Calculated properties

DFT-r2SCAN run on HoVO4 (I41/amd, #141), (100) facet, film thickness 3.6 Å finished: γ_surf = 0.4 J m⁻²
DFT-r2SCAN run on Nb3Ru7Ir2 (P-4m2, #115), neutral Ru monovacancy (site 1 of 4), 48-atom host supercell finished: electronic density of states near the Fermi level (within about 0.4 eV) = 0.941 states/eV per atom